DFT results

| Crystal | Space group | Method | DOS at EF with SOC [per eV per atom] |
|---|---|---|---|
| Y-Mg-Rh-Au compound YMgRhAu | F-43m, #216 | r2SCAN | 0.58 |